First-principles data

formula	space group	method	density [g/cc]	mean nearest-neighbor separation [Å]	a-axis lattice constant [Å]	unit cell dimension b [Å]	lattice constant c [Å]	⟨d⟩ from the Pb site to its 4 NNs [Å]
PbGe10C3	Imm2	DFT (r2SCAN)	5.846	2.253	3.411	3.623	44.57	3.135